Simulation summary

(Y, P) co-doped rutile TiO2 with 1 Y and 1 P on Ti sites in 16 formula units, stress-free P1 structure, lowest-energy arrangement identified | r2SCAN+rVV10 (remark: not checked against measurements; the rutile cell can't hold a distortion that may lower it) | average bond length at the Ti sites: 1.941 Å | minimum Ti bond distance d_min: 1.727 Å | effective co-ordination number of titanium: 5.5 | largest titanium shift from the ideal position: 0.27 Å | average bond length at the Y sites: 2.218 Å | minimum Y bond distance d_min: 2.156 Å
anatase TiO2:Nd,H (1 Nd replacing Ti, 1 interstitial H, 16-formula-unit cell), unstressed, most stable arrangement identified, Pm space group | r2SCAN+rVV10 (remark: not checked against measurements) | average bond length at the Ti sites: 1.939 Å | minimum Ti bond distance d_min: 1.722 Å | effective co-ordination number of titanium: 5.7 | largest titanium shift from the ideal position: 0.27 Å | average bond length at the Nd sites: 2.296 Å | minimum Nd bond distance d_min: 2.262 Å
C-substituted rutile TiO2 (1 C_Ti per 16-f.u. cell), zero stress, space group Cm | r2SCAN+rVV10 (remark: not checked against measurements) | average bond length at the Ti sites: 1.940 Å | minimum Ti bond distance d_min: 1.757 Å | effective co-ordination number of titanium: 5.6 | largest titanium shift from the ideal position: 0.18 Å | average bond length at the C sites: 1.290 Å | minimum C bond distance d_min: 1.283 Å
Ti-substituted ZrO2 (monoclinic, P21/c) with a Ti cation fraction of 12.5%, coherent with the (001) plane of the polar phase at +2% biaxial strain, in its own most stable orientation, one SQS supercell (Zr28Ti4O64) | r2SCAN+rVV10 | d_mean(Ti), bond length: 2.001 Å